| formula | symmetry | case | method | high-frequency dielectric constant used as input to AMSET |
|---|---|---|---|---|
| ordered Mg0.25Zn0.75Se | I-42m, No. 121 | - | perturbation theory (r2SCAN) | 5.8 |
| α-mercuric sulfide | - | - | perturbation theory (r2SCAN) | 7.6 |
| Li2MgGeO4 | Pc | - | perturbation theory (r2SCAN) | 2.8 |
| Na3InO3 | P21/c, No. 14 | temperature: 900, bands: hse06, carriers: electrons, doping: 19 | perturbation theory (r2SCAN) | 3.2 |